DFT-r2SCAN gives ordered Rb₁.₅K₀.₅BaCu (space group P3m1, No. 156) a formation energy of 0.01 eV/atom.
G0W0@r2SCAN (with r2SCAN's spin-orbit coupling added) predicts that NaBi₄Mg₂O₄F₉ (space group Cc, No. 9) has a calculated least direct gap by G0W0 with spin-orbit coupling of 4.69 eV and a calculated excess of the least direct gap over the band gap by G0W0 with spin-orbit coupling of 0.00 eV.
DFT-PBEsol predicts that a BaAg₄Cd(100) slab (space group Cmmm, No. 65) has a work function of 3.69 eV.
Boltzmann equation in r2SCAN gives diamond-cubic Ge a share of the lattice thermal conductivity that is tunnelling between modes at 300 K by the Boltzmann equation in r2SCAN of 0.51 %, a ratio of the best direction's lattice thermal conductivity to the worst's at 300 K by the Boltzmann equation in r2SCAN of 1.00, a lattice thermal conductivity in its worst direction at 300 K by the Boltzmann equation in r2SCAN of 62.39 W/(m K), a mean width of the phonons, as a share of their frequency, in r2SCAN at 300 K of 0.4 % and a mean lattice thermal conductivity at 300 K by the Boltzmann equation in r2SCAN of 62.39 W/(m K). In experiments on it, the thermal conductivity is 60 W/(m K) (bulk).
r2SCAN+rVV10 gives an InPb₂Bi(100) slab (space group P4/mmm, No. 123) a surface energy of 0.48 J/m2.
r2SCAN+rVV10 gives a Cd₇SiAs₆(110) slab (space group P2₁3, No. 198) an ionization potential of 4.85 eV.
DFT-r2SCAN predicts that AlIrTeO₆ (space group P4₂nm, No. 102) (temperature: 300) has a lattice thermal conductivity along c at 300 K by the Boltzmann equation in r2SCAN of 33.82 W/(m K).
DFT-r2SCAN gives Ir₂Pt₆BeSi₃ (space group P4̄m2, No. 115) a highest zone-centre line's slope with pressure of 3.79 cm⁻¹ per GPa, a highest zone-centre line's Grüneisen parameter of 2.01, a highest Raman-active line's slope with pressure of 3.79 cm⁻¹ per GPa, a least Grüneisen parameter of a zone-centre line above 50 cm⁻¹ of 1.28, a bulk modulus under hydrostatic pressure of 240 GPa and a highest vibration at Γ, without the longitudinal shift of 453 cm⁻¹.
r2SCAN+rVV10 predicts that Sr₂NbO₄ (space group I4/mmm, No. 139) has a largest atomic moment of 0.31 μB, a magnetisation of 0.00 T, a size of the spin polarisation at Fermi level of 0.00 % and a lead of parallel spins over the best other order of -8 meV per magnetic atom.
DFT-r2SCAN predicts that a Ca₃AlN(100) slab (space group Pm3̄m, No. 221) has a work function of 2.70 eV.
DFT-r2SCAN predicts that Sc₄SeS₄ (space group C2/m, No. 12) has a shear modulus of 49 GPa and a Young's modulus of 120 GPa.
PBEsol, with HSE06's band energies predicts that ZnAl2SnAs4 (space group I-42m) has a momentum relaxation time of electrons of 180 fs, an electron mobility from full matrix elements, along the best axis of 1900 cm²/(V s), a size of the Seebeck coefficient with 10¹⁸ electrons per cm³, by that model of 320 μV/K, an electrons' density-of-states mass on HSE06's bands of 0.30 mₑ, an electron mobility in the basal plane, where the crystal is tetragonal, trigonal or hexagonal of 1900 cm²/(V s) and a weighted electron mobility, the mobility times the density-of-states mass to the power 3/2 of 270 cm²/(V s).